At the r²SCAN level, the Co_i defect in rhombohedral aluminum fluoride shows a shortest Co–F separation, defect charge +2 of 2.00 Å, a shortest Co–F separation, defect charge +1 of 2.12 Å, a shortest Co–F separation, defect charge -1 of 1.98 Å and a shortest Co–F separation, defect charge -2 of 2.00 Å.